Computed values

At the RPBE on rescaled r2SCAN geometries level, a free-standing 1.76 nm thick (11-20) film of Ru [P63/mmc] (13 atomic layers, 300 K, current along [0001]) (remark: not checked against measurements; functionals differ widely on its moments) shows a ballistic conductance per width (Fermi level shifted by -0.2 eV) of 27.2 G₀/nm, a ballistic conductance per width (Fermi level shifted by -0.1 eV) of 24.8 G₀/nm, a ballistic conductance per width (Fermi level shifted by +0.1 eV) of 24.8 G₀/nm and a ballistic conductance per width (Fermi level shifted by +0.2 eV) of 27.1 G₀/nm.